Computed values

| crystal | space group | functional | formation energy from the elements [eV per atom] | expt. |
|---|---|---|---|---|
| orthorhombic Cu2 Ge3 La3 | No. 63 | DFT (r2SCAN) | -0.74 | - |
| NiPtSb | P21/m | DFT (r2SCAN) | -0.23 | - |
| orthorhombic Cu5 Zn5 Zr2 | No. 47 | DFT (r2SCAN) | -0.22 | - |
| orthorhombic Ge3 Ir1 Y4 | No. 25 | DFT (r2SCAN) | -0.94 | - |
| monoclinic Au1 Br4 Rh1 | No. 15 | r2SCAN+rVV10 | -0.34 | - |
| monoclinic Cu8 K3 Se6 | No. 12 | DFT (r2SCAN) | -0.56 | - |
| hexagonal B2 Ca1 La1 Ni6 Pt2 | No. 191 | DFT (r2SCAN) | -0.49 | - |
| monoclinic Np3 P6 Sc1 U2 | No. 12 | DFT (r2SCAN) | -1.49 | - |
| tetragonal Br2 Cs1 K2 O1 Rb1 | No. 107 | r2SCAN+rVV10 | -1.68 | - |
| orthorhombic Ag1 Br4 Cs1 Tl2 | No. 63 | r2SCAN+rVV10 | -1.07 | - |
| orthorhombic Ru1 S3 U1 | No. 62 | DFT (r2SCAN) | -1.31 | - |
| Ti5Ir4Cu | P4/mmm | DFT (r2SCAN) | -0.72 | - |
| orthorhombic Ir1 Sc3 Zn1 | No. 63 | DFT (r2SCAN) | -0.62 | - |
| monoclinic Cs1 Mg1 Na1 O2 | No. 15 | DFT (r2SCAN) | -1.91 | - |
| trigonal Ba6 Co11 Ga2 O26 | No. 164 | r2SCAN+U | -1.85 | - |
| rhombohedral zirconium disulfide | No. 166 | r2SCAN+rVV10 | -1.79 | ZrS2 (hexagonal, P-3m1): formation enthalpy -577.4 kJ/mol (298 K) |
| W2Ru5Ir | I4/mmm | DFT (r2SCAN) | -0.10 | - |
| Ba3MgPt2O9 | P-3m1 | DFT (r2SCAN) | -1.94 | - |
| orthorhombic B1 Ga1 Mo1 | No. 63 | DFT (r2SCAN) | -0.32 | - |
| Ag3MnPd3O8 | C2/m | DFT (r2SCAN) | -0.65 | - |
| PtAu5Zn8 | I-4 | DFT (r2SCAN) | -0.21 | - |
| orthorhombic Al6 Cu5 Pt1 | No. 71 | DFT (r2SCAN) | -0.35 | - |
| trigonal Ac1 Li3 P2 | No. 164 | DFT (r2SCAN) | -1.12 | - |
| orthorhombic Cu1 O6 Pd3 | No. 65 | DFT (r2SCAN) | -0.57 | - |
| ScZrGa | Fmmm | DFT (r2SCAN) | -0.46 | - |
| trigonal Ag1 Gd1 I6 Tl2 | No. 147 | r2SCAN+rVV10 | -0.96 | - |
| monoclinic Cu2 Na2 Se4 U1 | No. 12 | DFT (r2SCAN) | -1.10 | - |
| trigonal Li1 O4 P1 Ra1 | No. 159 | DFT (r2SCAN) | -2.89 | - |
| tetragonal La1 Ni1 Sb1 | No. 109 | DFT (r2SCAN) | -0.95 | - |
| cubic Lu1 O4 Pu2 | No. 227 | DFT (r2SCAN) | -3.22 | - |
| monoclinic La1 O7 Si2 Ti1 | No. 5 | r2SCAN+U | -3.34 | - |
| monoclinic Ba3 Bi2 S7 | No. 12 | r2SCAN+rVV10 | -1.47 | - |